Simulation summary

[r²SCAN] Mn3MoW2B4 in Amm2: bulk elastic modulus = 266 GPa
[HSE06+D3] NaSbTe2 in R-3m: ε_inf = 14.42, lowest zone-center optical phonon frequency = 71 cm^-1, maximum phonon frequency ω_max at Γ (with NAC) = 198 cm^-1
[r²SCAN] Cd3Se2S in Cmc21: static relative permittivity = 9.6
[r²SCAN] Ti2BC in Cmcm: V/N = 10.5 Å³ per atom